First-principles data

S substituting for Si at the coincidence interface of tetragonal MoSi2(110) with two sheets of graphene, substituting on the most compressed Si site, one solute atom per 0.71 nm², matched at 4:13 surface cells, rotated by 13.9°, graphene strained by 2.1% and 1.8% / r2SCAN+rVV10 (remark: not checked against measurements; an idealized interface, with no sites tried inside the graphene) / segregation energy from a substitutional site in bulk MoSi2 (negative if bound): -0.43 eV
a 3-atom Co cluster on monolayer MoTe2, lowest flat-lying form / r2SCAN+rVV10 (remark: the program warned about an electronic state; the flat form isn't level) / shortest Co-Co distance within the cluster: 2.32 Å / shortest distance to a surface Te atom: 2.40 Å / net Bader charge on the cluster: 0.30 e / net Hirshfeld spin moment on the cluster: 5.0 μB / adhesion energy against the free cluster frozen in this shape (positive if bound): 3.53 eV
β-Si3N4 (space group P6_3/m), Sc at the Si position, charge 0, spin 1/2, about Cs symmetry, nucleus: Si with 4 N at 1.66 to 1.77 Å, 3.61 Å from the atom with the most spin, mean of 2 alike / r2SCAN on HSE06 geometries / net spin on the atom (in its Voronoi cell): 0.000 electrons
reaction in water of the H2F3⁻ anion with the silicon nitride model compound Si(NH2)2(OH)-NH2 to break the Si–N bond, 3 added explicit waters, c(etchant) = 1 mol/L, along the associative path / ωB97M-V/SMD//B3LYP-D4 (remark: this method missed its lab check; ωB97M-V's Si-N barriers are far below those from measured etch rates) / gas-phase electronic part of the Gibbs energy barrier at 25 °C: 3.4 kJ/mol / continuum solvation part of the Gibbs energy barrier at 25 °C: 53.6 kJ/mol / zero-point part of the Gibbs energy barrier at 25 °C: -24.1 kJ/mol / thermal enthalpy part of the Gibbs energy barrier at 25 °C: 3.6 kJ/mol / entropic (-TΔS) part of the Gibbs energy barrier at 25 °C: -10.1 kJ/mol
gas-phase dissociative electron attachment e⁻ + CoCp(CO)(NMe3) → CoCp(CO)⁻ + NMe3 / r2SCAN-D4//ωB97X-D3(BJ) (remark: not checked against measurements; a ground state's spin is unsure) / thermochemical threshold energy at 0 K: -0.42 eV
bare NiSi(010), in the setting Pnma, whose b is the shortest axis, surface Ni atom (bonded to 4 Si, and to C and Al of the adsorbate; 0.3 Å above the adsorbate-free surface's top heavy atom) beside intact adsorbed AlMe2(OiPr), coverage 0.44 per nm² / PBEsol ΔSCF on r2SCAN+rVV10 geometries (remark: its lab check passed, but had no case like this; the thin slab distorts; the surface is metastable, as it has a lower form; at best metastable, as a reacted form is lower) / core-level Ni 2p3/2 binding-energy shift (relative to the substrate's own line): -0.79 eV
O-precovered Ru(0001) (0.25 ML, hcp sites, 2×2), O atom (bonded to C and Si) of intact adsorbed (3-aminopropyl)triethoxysilane, at a coverage of 0.57/nm² / r2SCAN on r2SCAN+rVV10 geometries (remark: the hole is probably overscreened in this small cell) / Bader charge of O (with the core hole, counting its charge): -0.79 e / adsorbate's gain of Bader electrons with the core hole (which overstates the charge transfer): 0.30
ZrCp(NMe2)3 adsorbed on bare β-Ga2O3(010), non-dissociative adsorption, θ = 0.73 nm⁻² / ωB97M-V//r2SCAN+rVV10 (remark: not checked against measurements; the surface is metastable, as it has a lower form; a bond of the surface opens) / adsorption energy (negative if bound): -5.01 eV
SiF3N(CH3)2* dissociating to N(CH3)2* + SiF3* on Si/Ti-terminated C54 TiSi2(131) in the a < b < c axis convention / r2SCAN+rVV10//rev-vdW-DF2 (remark: not checked against measurements) / reaction energy (each species adsorbed separately): -0.75 eV
indium zinc oxide (amorphous, 1 In per 5 Zn), O atom (bonded to 1 In and 3 Zn; 3.09 Å from the defect) at an O vacancy (charge +2; the missing O was bonded to 2 In and 2 Zn; nearest metals Zn at 2.0 Å, In at 2.4 Å, Zn at 2.6 Å, In at 2.9 Å and Zn at 3.3 Å) / r2SCAN (remark: not checked against measurements; a learned potential made the glass; without the cell's charged background, about 0.2 eV higher per unit of positive charge; with the core hole its sign may differ) / initial-state O 1s binding-energy shift (relative to its element's mean in the defect-free film): 0.68 eV / initial-state O 1s binding-energy shift (relative to the same atom without the defect): 0.36 eV
bare CoO(100), ligand transfer O* + SF4 → O-SF3* + F*, which hands F to a top Co atom (originally bonded to 5 O), 1.42 nm² cell / r2SCAN+rVV10 (remark: includes a rearrangement of the surface) / zero-point correction to the reaction energy (from the separated reactants to the product): 0.01 eV
HfZrO4 (space group P-1), Sc at the Hf position, atomically ordered alloy / r2SCAN with HSE06 band edges (remark: less sure for a partly filled d or f shell; the host's gap may be too narrow; this method missed its lab check) / transition level above valence band (+1/-1): 0.78 eV / transition level below conduction band (+1/-1): 4.60 eV
indium gallium oxide (amorphous, 1 In per 1 Ga), Ga atom (bonded to 4 O; 2.39 Å from the defect) at an O vacancy with one H 3.7 Å away (charge -1; as H on metal; the missing O was bonded to 1 In and 2 Ga; the metals nearest to the vacant site are In at 1.5 Å, In at 2.0 Å, In at 2.4 Å, In at 3.3 Å and Ga at 3.3 Å) / r2SCAN (remark: such values missed their lab check; a learned potential made the glass; it may ionize in a larger cell; metals trap two of the electrons, and in HSE06 such forms are almost never as stable as charge +1) / quadrupole coupling C_Q of ⁷¹Ga: -11.6 MHz / field-gradient asymmetry η: 0.45
amorphous In-Ga-Zn oxide (In:Ga:Zn = 2:3:1), O atom (neighbours Ga at 1.83 Å (which has 4 O), Zn at 1.95 Å (4 O), Zn at 1.98 Å (4 O); 2.85 Å from the defect) at an O vacancy with one H 3.9 Å away (charge -1; as H on metal; the missing O was bonded to 1 In, 2 Ga and 1 Zn; the metals nearest to the vacant site are Zn at 1.5 Å, Ga at 1.8 Å, Ga at 2.1 Å, Zn at 2.6 Å and In at 3.6 Å) / HSE06 on r2SCAN geometries (remark: such values missed their lab check; a learned potential made the glass; metals trap two of the electrons, and in HSE06 such forms are almost never as stable as charge +1) / quadrupole coupling C_Q of ¹⁷O: 5.49 MHz / field-gradient asymmetry η: 0.20
α-cristobalite SiO2(101) with 4.9 Si-CH3 per nm², etch step (*O)3Si(CH3) + HF(g) + H2O(g) → (*O)3SiF + CH4(g) + H2O(g) (HF replacing CH3, with H2O as the proton's relay), 1.63 nm² cell / HSE06-D3(BJ)//r2SCAN+rVV10 with a CCSD(T) cluster correction (remark: not checked against measurements) / co-adsorption energy of both molecules before reaction (negative if bound): -0.76 eV / reaction energy (from the separated reactants to the separated products): -1.61 eV / reaction energy (from the separated reactants to the adsorbed products, before desorption): -2.00 eV / desorption energy of both gaseous products: 0.38 eV
InGaZnO4 in the amorphous state, one Ar atom, at one cell's bottleneck, in a ring of 3 Ga, 1 In, 1 Zn and 5 O atoms, centred 1.09 Å from the nearest atom of the undisturbed glass, closest contact Ar to O 2.53 Å / r2SCAN+rVV10 (remark: a learned potential made the glass; bonds of the glass change; a lower path may be missing; the top is approximate, as no saddle converged) / length of the hop over the barrier: 3.8 Å / largest net move of an atom of the glass in the hop over the barrier: 2.0 Å / barrier of that single hop from its shallower side (at coarser settings): 0.94 eV / barrier of that single hop from its deeper side (at coarser settings): 2.12 eV
TaC (space group Fm-3m), Ir on Ta's site / optB86b-vdW on r2SCAN geometries (remark: not checked against measurements) / solution energy (against bulk Ir and bulk Ta): 4.34 eV
bare, unpassivated (10-10) AlN, Cl atom (in Cl3Si; bonded to Si; Cl-Si 2.02 Å; one of 2 alike) of the adsorbed product of the step Si2Cl6 → SiCl3* + SiCl3* (SiCl3 = trichlorosilyl), at a coverage of 1.08/nm² / HSE06 ΔSCF on r2SCAN+rVV10 geometries (remark: its lab check passed, but had no case like this; the product may have lower forms) / core-level Cl 2p3/2 binding energy (from the vacuum level of the adsorbate-free surface, calibrated to one measured line): 205.10 eV
decomposition of adsorbed Si(CH3)3(OC(CH3)(CHC(CH3)(O))) to adsorbed Si(CH3)2(OC(CH3)(CHC(CH3)(O))) and adsorbed CH3 on Co(0001) / RPBE//rev-vdW-DF2 (remark: DFT didn't follow the whole path; the reactant is unbound in this method, so this means little) / activation barrier from the adsorbed reactant: 1.61 eV
Ni at the Σ9 (111)/(-1-15)[1-10] asymmetric tilt grain boundary in fcc Cu, on Cu sites, solute coverage 1.0 atoms/nm² / PBEsol + Landauer transport (remark: the same calculation in r2SCAN missed its lab check on pure metals' clean boundaries; a lower structure may exist; the solute hardly binds there; the solute's site lies off the boundary plane; may not be converged) / specific resistance added to the clean boundary's: 0.007 fΩ m² / specific resistance: 0.151 fΩ m² / mean electron reflection probability (incident from the (111) grain): 13.8 % / mean electron reflection probability (incident from the (-1-15) grain): 15.1 % / Landauer conductance per area: 0.9609 ×10¹⁵ S/m²
cubic Al (space group Fm-3m), substitutional Co impurity / r2SCAN (remark: not checked against measurements) / solution energy (against bulk Co): -0.46 eV
Be at the Σ3 (112)[1-10] symmetric tilt grain boundary in bcc Mo, one solute atom per 0.73 nm² / PBEsol (remark: only its sign in r2SCAN was checked against measurements) / Rice-Wang change in the work of separation per solute atom (negative if embrittling) (solute left where the cleavage finds it): -0.76 eV
orthorhombic Si2CN4 (space group Aea2), Mo at an interstitial site, μ_i = μ_i(pure element) for every species / HSE06 (remark: a lower state may be missing; a hybrid suits this metal reservoir poorly; not checked against measurements) / formation energy with Fermi level at valence band top (charge -1): 6.62 eV / formation energy with Fermi level at valence band top (charge -2): 11.64 eV / formation energy with Fermi level at valence band top (charge -3): 16.99 eV / formation energy with Fermi level at valence band top (charge -4): 22.44 eV
zinc-blende SiGe, O–P complex (O_i–P_Ge), an ordered alloy, charge +1, Cs symmetry, local vibrational mode: the highest of 7, mainly a stretch of Si-O / RPBE at r2SCAN's lattice / harmonic wavenumber (64-site cell, one k-point): 978 cm-1
Ru substituting for Co at the symmetric Σ3 [1-10] tilt grain boundary with (112) boundary plane in fluorite CoSi2, 1.04 nm² per solute atom / r2SCAN (remark: not checked against measurements) / segregation energy from a substitutional site in bulk CoSi2 (negative if bound) (most stable site): -1.02 eV
cubic Y2O3 (space group Ia-3), N–F complex (N_O–F_O), q = +1, S = 1/2, approximately C1 symmetry / DD-PBE0 on HSE06 geometries / net spin on all the F atoms: 0.00 electrons / net spin on all the N atoms: 0.87 electrons / net spin on all the O atoms: 0.10 electrons / net spin on all the Y atoms: 0.03 electrons
amorphous In-Ga-Zn-O (In:Ga:Zn = 2:1:1), H atom (neighbours Ga at 1.57 Å (which has 3 O), Ga at 1.99 Å (4 O); nearest O at 2.46 and 2.49 Å) at an O vacancy with one H 2.4 Å away (charge 0; as H on metal; the missing O was bonded to 1 In and 2 Ga; the metals nearest to the vacant site are In at 1.8 Å, In at 2.4 Å, Ga at 2.6 Å, Zn at 3.0 Å and Ga at 3.5 Å) / LAK on r2SCAN geometries (remark: a learned potential made the glass; this form is never the stable one in HSE06) / net s spin on the atom (in its PAW sphere): 0.011 electrons
chlorinated rutile TiO2(110), with 2.6 terminal Cl and 2.6 bridging Cl per nm², C atom (bonded to 3 H and C) of intact adsorbed EtOH, at a coverage of 0.87/nm² / r2SCAN+rVV10 / bond length C-H: 1.09 Å / bond length C-C: 1.51 Å / height above the adsorbate-free surface's top heavy atom: 1.6 Å
hydroxylated monoclinic HfO2(-111), with 2.3 terminal OH and 2.3 bridging OH per nm², band of the Hf-O stretch of O bonded to Hf and Mo (mixed with the antisymmetric Hf-O stretch of O bonded to three Hf and Mo; Mo-O stretch of O bonded to three Hf and Mo; one mode per cell) at the reacting site before the step O-MoO2Cl* + H2O → O-MoO2(OH)* + HCl (earlier: MoO2Cl2 binds at O-H and loses Cl as HCl), 1.3 nm² cell / r2SCAN+rVV10 (remark: such values missed their lab check in r2SCAN+rVV10; less sure, as it couples to atoms that were held) / harmonic wavenumber: 510 cm-1
amorphous In-Ga-Zn-O (In:Ga:Zn = 1:4:1), In atom (neighbours O at 2.04, 2.06, 2.17, 2.22 and 2.57 Å; nearest metal Ga at 3.23 Å; 4.25 Å from the defect) at an O vacancy holding one H (charge 0; as H on metal; the missing O was bonded to 1 In, 1 Ga and 1 Zn; nearest metals In at 1.9 Å, Ga at 1.9 Å, Zn at 2.3 Å, Ga at 3.5 Å and Ga at 3.7 Å) / r2SCAN (remark: not checked against measurements; a learned potential made the glass; it may ionize in a larger cell; this method's Ga and In couplings were 30 to 70% too small in two measured radicals; the isotropic part lacks core polarization; this form is never the stable one in HSE06) / isotropic ¹¹⁵In hyperfine coupling: 945 MHz / principal ¹¹⁵In hyperfine value (smallest in size): 940 MHz / principal ¹¹⁵In hyperfine value (middle in size): 943 MHz / principal ¹¹⁵In hyperfine value (largest in size): 953 MHz
O vacancy in the near-interface region of SiO2 on strained Si0.5Ge0.5(001) (matched to Si), in a-SiO2, 4.2 Å from interface 1, site bonded to 2 Si, E_F at the Si0.5Ge0.5 VBM, referenced to molecular O2 / HSE06 (remark: one site in one model; not checked against measurements) / formation energy (charge 0): 5.36 eV
O interstitial near the amorphous ZrO2/amorphous Al2O3 interface, on the a-ZrO2 side, 5.3 Å from interface 1, bonds to Zr: 3 at charge +2, 3 at charge -2 / r2SCAN (remark: one site in one model; shallow levels aren't counted; the defect moves or rebonds away from this site; its depth differs with its charge) / stable charge with the Fermi level at the VBM of amorphous ZrO2: 2 e / stable charge with the Fermi level at the CBM of amorphous ZrO2: -2 e